DFT results

When single Sr atom on free-standing monolayer 1H-MoSe2 with a single Mo vacancy (at the minimum-energy position) is calculated with r2SCAN+rVV10, the distance from the sheet's mid-plane is 0.01 Å, the Bader charge of Sr is 1.32 e, the Hirshfeld moment of Sr is 0.07 μB, the net spin moment is 2 μB, the shortest Sr-Se distance is 2.85 Å and the shortest Sr-Mo distance is 3.47 Å. We ran r2SCAN+rVV10 on one Ar atom on free-standing graphene with a trivacancy (at the transition state for passing through) and found that its distance from the sheet's mid-plane is 0.00 Å, its lateral distance from the defect's centre is 0.14 Å, its Bader charge of Ar is 0.15 e, its shortest distance from the guest Ar to the sheet's C is 1.69 Å, its widening of the opening (mean in-plane move of the nearest atoms away from the guest) is 0.22 Å and its largest displacement of an atom of the sheet is 0.22 Å.